Computed values

compound & symmetry & system & functional & remark & defect formation energy E^f for a mid-gap Fermi level [eV] \\
\hline
Sr2O(CN2) & R-3m & Mn on Sr's site, in the growth that favours it most & r2SCAN with HSE06 band edges & - & 1.45 \\
AgAlF6Zn & P-31c, no. 163 & In_Zn, Δμ at the growth limit of lowest defect ΔHf & r2SCAN with HSE06 band edges & further charges may be stable & 1.61 \\
BaHfO9Si3 & P-6c2, no. 188 & Al_Hf, Δμ at the growth limit of lowest defect ΔHf & r2SCAN with HSE06 band edges & further charges may be stable & 0.26 \\
Ba2F4O3W & Cc, no. 9 & Pm_Ba, 4a (0, 0.12, 0), allowed μi giving the lowest defect ΔHf & r2SCAN with HSE06 band edges & further charges may be stable & -0.81 \\
N2O3Zr3 & Cmcm, no. 63 & Nb_Zr, Wyckoff site 8f, x = 0, y = 0.14, z = 0.56, optimal growth conditions for forming this defect & r2SCAN with HSE06 band edges & further charges may be stable & 0.34 \\
MgN2Sn & I-42d, no. 122 & Sn_Mg, Δμ from equilibrium with the host's decomposition products & r2SCAN with HSE06 band edges & further charges may be stable & -0.49 \\
O16Sn7Ti & Immm, no. 71 & Sb_Sn, Wyckoff 4j, (x, y, z) = (0.5, 0, 0.38), defect E_f minimized over growth conditions & r2SCAN with HSE06 band edges & further charges may be stable & -1.10 \\
ordered Sn0.125Ge0.875Te & R3m, no. 160 & V_Sn, Δμ at the growth limit of lowest defect ΔHf & r2SCAN+rVV10 with HSE06 band edges & Its formation energy is below zero at every Fermi level, so either the crystal takes up this defect in bulk, or a competing phase that would limit it isn't listed & -0.88 \\
BaO8P2Pd & C2/m, no. 12 & Ba_i, Δμ from equilibrium with the host's decomposition products & r2SCAN with HSE06 band edges & further charges may be stable & 3.17 \\
CaZn3O4 & Cm & La on Ca's site, in the growth that favours it most & r2SCAN with HSE06 band edges & further charges may be stable & -0.62 \\
GeHf3O8 & P-43m, no. 215 & Hf_Ge, Δμ at the growth limit of lowest defect ΔHf & r2SCAN with HSE06 band edges & further charges may be stable & 0.77 \\
SrTiO3 & P4mm & Al on Ti's site, in the growth that favours it most & r2SCAN with HSE06 band edges & By its imaginary polar vibration the perfect crystal would distort at 0 K, and these numbers are for the undistorted form & -0.12 \\
AgGaO4Zn2 & I-42m, no. 121 & H_i, Δμ from equilibrium with the host's decomposition products & r2SCAN with HSE06 band edges & - & 0.51 \\
BaSr2O3 & Immm & K on Ba's site, in the growth that favours it most & r2SCAN with HSE06 band edges & - & -0.75 \\
Ba2LaNbO6 & C2/m, no. 12 & V_Nb, Δμ at the growth limit of lowest defect ΔHf & r2SCAN with HSE06 band edges & - & 4.73 \\
Hf2N2O & P1, no. 1 & Nb_Hf, 1a (0.51, 0.0, 0.49), allowed μi giving the lowest defect ΔHf & r2SCAN with HSE06 band edges & - & 0.13 \\
GeO & Pca21 & N on O's site, in the growth that favours it most & r2SCAN+rVV10 with HSE06 band edges & further charges may be stable & 0.99 \\
Ba2Y2O5 & C2/m & interstitial Ba, in the growth that favours it most & r2SCAN with HSE06 band edges & further charges may be stable & 1.21 \\
O2ScSeY & P21/m, no. 11 & Mg_Sc, Δμ at the growth limit of lowest defect ΔHf & r2SCAN with HSE06 band edges & further charges may be stable & 0.16 \\
BO9Tb3W & P63, no. 173 & Nb_W, Δμ at the growth limit of lowest defect ΔHf & r2SCAN with HSE06 band edges & further charges may be stable & 0.53 \\
CaO2Zn & Pna21, no. 33 & Cl_O, 4a (0.1, 0.14, 0.45), allowed μi giving the lowest defect ΔHf & r2SCAN with HSE06 band edges & - & -0.03 \\
rock-salt BaO & - & H_i, Δμ at the growth limit of lowest defect ΔHf & r2SCAN with HSE06 band edges & - & 0.38 \\
ordered Cd0.5Zn0.5Te & Cm, no. 8 & Mn_Zn, 2a (0.49, 0, 0.49), allowed μi giving the lowest defect ΔHf & r2SCAN+rVV10 with HSE06 band edges & - & 0.03 \\
Pb2ZrTiO6 & R3m & Co on Ti's site, in the growth that favours it most & r2SCAN with HSE06 band edges & further charges may be stable & 0.46 \\